{"compound": "InAlGa2O6", "space_group": "Cm", "method": "PBE", "remark": "doubtful: it includes the strain energy of another functional's geometry", "mixing energy relative to InGa3O6 and InAl3O6 in the Cm structure [meV/atom]": 6.328}
{"compound": "ordered In0.5AlGa0.5O3", "space_group": "No. 8", "method": "MACE-MPA-0+D3(BJ) (machine-learned potential)", "mixing energy relative to InGa3O6 and InAl3O6 in the Cm structure [meV/atom]": -0.250}